{"formula": "Tm3HfN4", "sg": "Cmmm", "xc": "DFT-r2SCAN", "bulk elastic modulus [GPa]": 213}
{"formula": "YBiO4", "sg": "P2/c", "xc": "DFT-r2SCAN", "bulk elastic modulus [GPa]": 134}